First-principles data

| Compound | Method | Remark | Squared Drude plasma energy [eV²] |
|---|---|---|---|
| L12 Al3Lu | DFT (r2SCAN) | not checked against measurements | 38.6 |